First-principles data

Calculations on a nearest-neighbor V_Ti–Bᵢ pair in titanium monosilicide (space group Pnma) with DFT-PBEsol (remark: not checked against measurements; a lower pair with a displaced host atom isn't counted; only metastable, as the same atoms are lower as a pair) yield a formation energy relative to that of B's most stable site (extreme Ti-rich limit, where a native defect costs no energy) of 6.01 eV, a formation energy relative to that of B's most stable site (extreme Si-rich limit, where a native defect costs no energy) of 0.00 eV and a formation energy relative to that of B's most stable site (chemical potentials midway between their two extremes) of 2.68 eV.